Computed values

r²SCAN + Kubo-Greenwood on PBEsol geometries run on orthorhombic titanium monosilicide (Pnma), randomly placed interstitial O atoms, defect-to-lattice-site ratio 12.0:100, frozen ions, orientationally averaged (remark: not checked against measurements; may be somewhat high, as the method gives the perfect crystal a resistivity too; the host has few or slow carriers, so it may be off severalfold; a cell changed shape, which a film might not allow) finished: residual electrical resistivity = 209 uOhm cm, specific residual resistivity of the defects ρ0/c = 17 μΩ cm per % of sites
LDA + Kubo-Greenwood on PBEsol geometries run on tetragonal vanadium trialuminide (I4/mmm), antisite disorder, D0₂₂ lattice, degree of long-range order 0.75 (1 ordered, 0 fully disordered), ferromagnetically initialized, without thermal displacements, directional average, both spin channels combined in parallel (remark: not checked against measurements; spin mixing could raise it; unreliable and perhaps mostly an artifact, as the method gives even the perfect crystal a sizable resistivity; the host has few or slow carriers, so it may be off severalfold) finished: residual electrical resistivity = 250 uOhm cm